{"compound": "Y4MgRuCu2", "space_group": "R-3m", "method": "DFT (r2SCAN)", "11 component of the elastic stiffness tensor in Voigt notation [GPa]": 106, "12 component of the elastic stiffness tensor in Voigt notation [GPa]": 60.3, "13 component of the elastic stiffness tensor in Voigt notation [GPa]": 44.1, "33 component of the elastic stiffness tensor in Voigt notation [GPa]": 119, "44 component of the elastic stiffness tensor in Voigt notation [GPa]": 25.4, "14 component of the elastic stiffness tensor in Voigt notation [GPa]": 2.1}
{"compound": "Ba4Pt3", "space_group": "I-43d, cubic", "method": "DFT (r2SCAN)", "11 component of the elastic stiffness tensor in Voigt notation [GPa]": 64.3, "12 component of the elastic stiffness tensor in Voigt notation [GPa]": 21.3, "44 component of the elastic stiffness tensor in Voigt notation [GPa]": 10.2}
{"compound": "Ca3Mg2Ga4", "space_group": "C2/m, monoclinic", "method": "DFT (r2SCAN)", "46 component of the elastic stiffness tensor in Voigt notation [GPa]": -5.9}
{"compound": "La2Al2GeS8", "space_group": "Cmc2_1, orthorhombic", "method": "DFT (r2SCAN)", "44 component of the elastic stiffness tensor in Voigt notation [GPa]": 18.6, "55 component of the elastic stiffness tensor in Voigt notation [GPa]": 23.3, "66 component of the elastic stiffness tensor in Voigt notation [GPa]": 34.6}
{"compound": "LaPt3P", "space_group": "I4mm", "method": "DFT (r2SCAN)", "11 component of the elastic stiffness tensor in Voigt notation [GPa]": 232, "12 component of the elastic stiffness tensor in Voigt notation [GPa]": 128, "13 component of the elastic stiffness tensor in Voigt notation [GPa]": 132, "33 component of the elastic stiffness tensor in Voigt notation [GPa]": 263, "44 component of the elastic stiffness tensor in Voigt notation [GPa]": 68.8, "66 component of the elastic stiffness tensor in Voigt notation [GPa]": 61.5}
{"compound": "C4H12N2O8P2Zn2", "space_group": "P-1, triclinic", "method": "r2SCAN+rVV10", "45 component of the elastic stiffness tensor in Voigt notation [GPa]": 0.7, "46 component of the elastic stiffness tensor in Voigt notation [GPa]": 5.5, "56 component of the elastic stiffness tensor in Voigt notation [GPa]": -5.2}
{"compound": "ScNbPd2Sn2", "space_group": "Pmn2_1, orthorhombic", "method": "DFT (r2SCAN)", "11 component of the elastic stiffness tensor in Voigt notation [GPa]": 206, "12 component of the elastic stiffness tensor in Voigt notation [GPa]": 77.1, "13 component of the elastic stiffness tensor in Voigt notation [GPa]": 96.3, "22 component of the elastic stiffness tensor in Voigt notation [GPa]": 205, "23 component of the elastic stiffness tensor in Voigt notation [GPa]": 94.3, "33 component of the elastic stiffness tensor in Voigt notation [GPa]": 187}
{"compound": "TmWO4Br", "space_group": "P-1, triclinic", "method": "DFT (r2SCAN)", "45 component of the elastic stiffness tensor in Voigt notation [GPa]": 1.8, "46 component of the elastic stiffness tensor in Voigt notation [GPa]": 1.9, "56 component of the elastic stiffness tensor in Voigt notation [GPa]": 5.0}